DFT results

Crystal; Space group; System; Method; Remark; Calculated band gap [eV]
Ge2SbAsTe5; P3m1; +1.5% biaxial strain in the (0001) plane; LDA+SOC; doubtful: the gap is so narrow that the bands may be crossed or inverted; 0.03